Calculated properties

bare Ru(0001) versus β-Si3N4(0001) with 6.0 Si-H and 6.0 NH per nm², initial uptake of bis(cyclopentadienyl)ruthenium with no inhibitor, under 10 Pa of precursor
functional: transition-state theory on optB88-vdW//r2SCAN+rVV10 (no better than guessing on published processes)
remark: r2SCAN+rVV10 missed its lab check on sticking probabilities; first steps on ideal surfaces, not a film's selectivity; this approach missed its lab check on selectivity; uptake on H-terminated Si3N4 may be too low; uptake on Ru(0001) may be too high
common logarithm of the uptake-rate ratio Ru(0001)/H-terminated Si3N4 at 150 °C: 25.5
common logarithm of the uptake-rate ratio Ru(0001)/H-terminated Si3N4 at 250 °C: 21.4
common logarithm of the uptake-rate ratio Ru(0001)/H-terminated Si3N4 at 350 °C: 18.6